At the PET-OMat-S+D3(BJ) (machine-learned potential) level, Ti₃Fe₅RuGe₃ (Imm2) shows a bulk modulus of 223 GPa.
According to DFT-PBEsol, ScTaCr4 (F-43m) has a bulk modulus of 212 GPa.
At the rVV10 level, V₂CdCl₆ (C2/m) (remark: not the ground state) shows a bulk modulus of 27 GPa.
According to DFT-PBEsol, BaMgSi (Pnma) has a bulk modulus of 38 GPa.
At the MACE-MPA-0 (machine-learned potential) level, VPt3Zn2 (P4/mmm) shows a bulk modulus of 195 GPa.
According to DFT-PBEsol, ScPdAu₄ (C2/m) has a bulk modulus of 164 GPa.
According to DFT-PBEsol, Ir3Zn (I4/mmm) has a bulk modulus of 309 GPa.
According to DFT-PBEsol, SrSc₄Zn₅ (P4/mmm) has a bulk modulus of 68 GPa.
According to DFT-PBEsol, Y₃Fe₄Ga₄ (I4̄3m) has a bulk modulus of 99 GPa.
At the PET-MAD-S 1.6+D3(BJ) (machine-learned potential) level, Sn₂Mo₂S₅Se₃ (Cm) shows a bulk modulus of 36 GPa.
According to DFT-PBEsol, WPd₃Cu₂ (P4/mmm) has a bulk modulus of 211 GPa.
At the MACE-MPA-0 (machine-learned potential) level, Cu3Co2Pt4 (C2/m) shows a bulk modulus of 194 GPa.
At the DFT-PBEsol level, Al4P3N (Pm-3m) shows a bulk modulus of 124 GPa.
According to DFT-PBEsol, Bi₄S₅Se (C2/m) has a bulk modulus of 27 GPa.
According to DFT-PBEsol, Cd₄ZnTe₅ (Cm) has a bulk modulus of 43 GPa.
At the PET-OMat-S (machine-learned potential) level, Ag₂SnTe₃ (Cmc2₁) shows a bulk modulus of 36 GPa.
At the DFT (r2SCAN) level, SnPbSi4Ge6 (C2) shows a bulk modulus of 70 GPa.
At the PET-MAD-S 1.6 (machine-learned potential) level, Mg3Au2Zn4 (C2/m) shows a bulk modulus of 73 GPa.
According to DFT-PBEsol, MgZnSi₂As₄ (Ama2) has a bulk modulus of 63 GPa.
According to PET-OMAD-S (machine-learned potential), Cd₂Pt₂SiGe (Pmc2₁) (remark: doubtful: it relaxed to a cell whose proportions differ from the given one's by over 8%) has a bulk modulus of 126 GPa.
At the DFT (r2SCAN) level, Y₃ScAl₄O₁₂ (Pm) shows a bulk modulus of 215 GPa.
According to PET-MAD-S 1.6 (machine-learned potential), Al₅PAsSb₃ (Imm2) has a bulk modulus of 59 GPa.
According to hybrid DFT (HSE06), CsPS₃ (Immm) has a bulk modulus of 7 GPa.
At the rigid-ion Morse (force field) level, Mg₃ZnGe₂O₈ (R3̄m) shows a bulk modulus of 173 GPa.